DFT results

rhombohedral ordered GaTe0.5Se0.5 (R3m, rhombohedral), 2D form, 4 layers by r2SCAN+D3(BJ) (remark: doubtful) → ionization potential (IP) 4.35 eV